{"formula": "amorphous InGaZnO4 (cooled at 270 K/ps)", "case": "O atom (bonded to 1 Ga and 3 Zn; 2.86 Å from the defect) at an O vacancy holding two H (charge 0; as two H on metals; the missing O was bonded to 3 Zn; nearest metals Zn at 1.6 Å, Zn at 2.1 Å, Zn at 2.3 Å, Zn at 3.1 Å and In at 3.7 Å)", "xc": "r2SCAN", "remark": "such values missed their lab check; a learned potential made the glass", "¹⁷O quadrupolar coupling constant C_Q [MHz]": -3.12, "asymmetry parameter of the nuclear quadrupole interaction": 0.79}
{"formula": "gas-phase dissociative ionization e⁻ + HfF(NMe2) → Hf(NMe2)⁺ + F + 2 e⁻", "xc": "PBE0-D3(BJ)//ωB97X-D3(BJ)", "remark": "not checked against measurements", "minimum energy thermochemically required for the reaction at 0 K [eV]": 12.59}
{"formula": "the gas-phase dissociation PtMe(cod) → Pt(cod) + CH3", "case": "cod: 1,5-cyclooctadiene", "xc": "B2GP-PLYP-D3(BJ)//ωB97X-D3(BJ)", "remark": "not checked against measurements", "BDE(0 K) [eV]": 2.62}
{"formula": "Ta₂V₃Si", "sg": "P6₃/mmc, no. 194", "case": "structure optimized with r2SCAN", "xc": "r2SCAN", "areal ballistic conductance for transport normal to the (0001) plane [×10¹⁵ S/m²]": 0.698, "areal ballistic conductance for transport normal to the (101̄0) plane [×10¹⁵ S/m²]": 0.525, "areal ballistic conductance for transport normal to the (112̄0) plane [×10¹⁵ S/m²]": 0.537, "areal ballistic conductance for transport normal to the (101̄1) plane [×10¹⁵ S/m²]": 0.590}